Computed values

barium silver carbide Ba2AgC (R-3m); DFT (r2SCAN); volume 39.3 Å³/atom